Calculated properties

optB88-vdW//rev-vdW-DF2 gives *SiH3Cl → *SiH3 + *Cl on t-WSi2(112) (tetragonal phase, Si-terminated) (remark: not checked against measurements) a ΔE_rxn (species adsorbed separately) of -1.26 eV.